Computed values

Formula  Symmetry  Functional  Remark  Mixing enthalpy with respect to Pm-3m TiPd3 and Pm-3m TiCu3 [meV/atom]
Ti2CuPd5  I4/mmm  PET-OMat-S (machine-learned potential)  doubtful: the cell and its end members may not have kept one structure  -7.699
PdCu5Ti2  I4/mmm, tetragonal  PET-OMat-S (machine-learned potential)  doubtful: the cell and its end members may not have kept one structure  10.26